* unsupported 6-cation-layer ZrO2 (100) slab cleaved from the monoclinic P21/c phase, relaxed in-plane lattice parameters, as-cut surface areas, clean surfaces: r2SCAN+rVV10 (remark: not checked against measurements) lower principal in-plane strain from the bulk's lattice (positive if tensile) -0.54 %, higher principal in-plane strain from the bulk's lattice (positive if tensile) 0.57 %, energy gained by relaxing the in-plane lattice 1.1 meV per cation
* unsupported slab model of β-Ga2O3(001) built from 6 cation layers of the C2/m crystal, indices referred to a 12.2 × 3.0 × 5.8 Å cell, in-plane lattice parameters optimized, as-cut areas used, clean surfaces: r2SCAN+rVV10 (remark: not checked against measurements) lower principal in-plane strain from the bulk's lattice (positive if tensile) -1.59 %, higher principal in-plane strain from the bulk's lattice (positive if tensile) 0.22 %, energy gained by relaxing the in-plane lattice 4.3 meV per cation